First-principles data

formula, space group, system, functional, remark, result
Cd3S2Se, Cm, -, SevenNet-l3i5 (machine-learned potential), -, volume 27.4 Å³/atom
ordered Ge₀.₀₆₂₅Si₀.₉₃₇₅, "Cm, #8", "neutral Si vacancy (site 8 of 15), silicon-rich, 48 atoms/cell", MS2, doubtful: it includes the strain energy of another functional's geometry, defect formation energy 3.52 eV